According to LAK on r2SCAN geometries, the nearest metal to an H on metal at an O vacancy holding two H (charge +2) in amorphous InGaZnO4 of low density (5.24 g/cm³) (remark: such values missed their lab check; a learned potential made the glass; some sites include a lasting rearrangement of the glass) has an arithmetic mean of the unsigned ⁷¹Ga quadrupole couplings C_Q (eQV_zz/h) at 6 such gallium sites of 14.1 MHz, a minimum magnitude of C_Q(⁷¹Ga) over 6 such Ga sites of 9.8 MHz, an absolute ⁷¹Ga C_Q (highest of 6 sites where that metal is Ga) of 21.4 MHz and a 1σ dispersion of the absolute quadrupole coupling constant C_Q of gallium-71 over 6 sites occupied by gallium of 5.2 MHz.